Computed values

formula	system	method	remark	E_TS(covered) − E_TS(clean), both relative to the gas phase [eV]
step N2H4* → NH2NH* + H* on DMPD-precovered Ru(10-15) (1.2 DMPD/nm²)	1.69 nm² cell, dmpd: 2,4-dimethylpentadienyl	RPBE//rev-vdW-DF2	the clean surface's cell may differ in width	0.27